DFT results

compound & case & theory & remark & shortest Cu-S bond distance (Cu coordination number 6) [Å] & largest Cu–S interatomic distance for Cu with 6 neighbours [Å] & shortest Y-S bond distance (Y coordination number 6) [Å] & largest Y–S interatomic distance for Y with 6 neighbours [Å] \\
\hline
a CuInP2S6-type monolayer of CuYP2S6 & uniform polarization reversal at fixed lattice, at the transition state & r²SCAN+rVV10 & not checked against measurements & 2.35 & 3.05 & 2.74 & 2.77 \\